At the PET-OMAD-S (machine-learned potential) level, Ni$_{2}$Ca$_{2}$O$_{5}$ [P4/mmm, no. 123] (biaxially strained by +2.4% in the (110) plane) shows an energy difference ΔE with respect to the unstrained lattice of 10.19 meV/atom and a mean in-plane normal stress in the tension-positive convention of 6.005 GPa.